Calculated properties

tetragonal PbPt2S2Te (#115), +1.6% biaxial strain in the (100) plane by PET-OMAD-S (machine-learned potential) -> strain-induced change in total energy 3.862 meV/atom, mean in-plane stress (negative in compression) 1.537 GPa